We ran DFT-HSE06 on Ti10B5CSi4 (No. 6) (+1% axial strain along [100] at fixed cross-section) and found that its density of electronic states g(E) within roughly 0.4 eV on either side of the Fermi level is 0.328 states/eV per atom.